cubic ordered K₀.₂₅Rb₀.₇₅H [Pm3̄m, no. 221] was studied in GGA-PBE, where its me* equals 0.48 m_0.